At the r2SCAN+rVV10 level, Ca3CdS4 (Pmmm) shows an E_form of -2.03 eV atom⁻¹.